HSE06 run on Pb8SSe6Te in #65, chlorine incorporated on the selenium sublattice (ClSe) (site 2 of 2), 1 out of 12 finished: computed widest gap near the Fermi level = 0.755 eV, computed gap between filled and empty levels = 0.000 eV